AuAg<sub>4</sub>In<sub>3</sub> (space group No. 187) was studied in rVV10 (remark: doubtful), where its density of states within about 0.2 eV of the Fermi energy equals 0.358 states/eV per atom. Within rMS-RPBEl, Cu3Ni (space group Pm-3m) is found to have a density of states within about 0.2 eV of the Fermi energy of 0.594 states/eV per atom and a mean magnitude of the group velocity on the Fermi surface of 4.054 10⁵ m/s. Within DFT (r2SCAN), V<sub>3</sub>B<sub>4</sub> (space group No. 71) (-1% uniaxial strain along [100]) is found to have a density of states within about 0.2 eV of the Fermi energy of 0.385 states/eV per atom, a strain energy of 1.667 meV/atom and a σ<sub>uniaxial</sub> (tensile > 0) of -6.362 GPa. Within HISS+SOC, Ir2Rh (space group Immm) is found to have a density of states within about 0.2 eV of the Fermi energy of 0.635 states/eV per atom and a mean magnitude of the group velocity on the Fermi surface of 6.323 10⁵ m/s. η-AuSn<sub>4</sub> (space group No. 68) (-1.5% uniaxial strain along [100]) was studied in hybrid DFT (HSE06), where its density of states within about 0.2 eV of the Fermi energy equals 0.373 states/eV per atom and its σ<sub>uniaxial</sub> (tensile > 0) equals -0.786 GPa. Within DFT (r2SCAN), Y<sub>3</sub>PdAg<sub>2</sub> (space group No. 123) (at 1 GPa) is found to have a density of states within about 0.2 eV of the Fermi energy of 0.668 states/eV per atom. Within DFT-PBEsol, CdPdAu<sub>6</sub> (space group No. 139) (remark: doubtful) is found to have a density of states within about 0.2 eV of the Fermi energy of 0.306 states/eV per atom. TiMo<sub>2</sub>Ru (space group No. 139) (on the lattice of TiTa2Ru) was studied in DFT (r2SCAN), where its density of states within about 0.2 eV of the Fermi energy equals 0.533 states/eV per atom.